Computed values

- CoNb3Te6 [P6322]: DFT (r2SCAN) sizes of spin moments (with spin-orbit coupling, Co) 2.01 μB
- HfMn4Ni15 [P4/mmm]: DFT (r2SCAN) sizes of spin moments (with spin-orbit coupling, Mn) 3.58 μB, net spin moment (with spin-orbit coupling) 22.28 μB per formula unit
- NpCoC2 [Amm2]: DFT (r2SCAN) sizes of spin moments (with spin-orbit coupling, Np) 3.09 μB
- NiIr4 [R-3m]: DFT (r2SCAN) sizes of spin moments (with spin-orbit coupling, Ni) 0.63 μB, net spin moment (with spin-orbit coupling) 0.67 μB per formula unit
- Fr2Cu2VTe4 [C222]: r²SCAN+rVV10 sizes of spin moments (with spin-orbit coupling, V) 1.45 μB, net spin moment (with spin-orbit coupling) 1.02 μB per formula unit
- KCmTe2 [R-3m]: r²SCAN+rVV10 sizes of spin moments (with spin-orbit coupling, Cm) 6.69 μB
- Sr8TlIn2 [C2/m]: DFT (r2SCAN) sizes of spin moments (with spin-orbit coupling, Tl) 0.15 μB, net spin moment (with spin-orbit coupling) 0.97 μB per formula unit
- Rb4PuO5 [I4]: r²SCAN+U sizes of spin moments (with spin-orbit coupling, Pu) 1.74 μB